First-principles data

Within rev-vdW-DF2, NH₂NH(ads) on Cl-precovered Ru(0001) with an Cl areal density of 6.9 × 10^14 cm⁻² (1.02 nm² cell) (remark: this method missed its lab check on clean surfaces) is found to have a formation energy relative to NH₃(g) and H₂(g) of 0.78 eV and a change in adsorbate binding energy from the clean surface (positive = weakened, negative = strengthened) of 0.74 eV.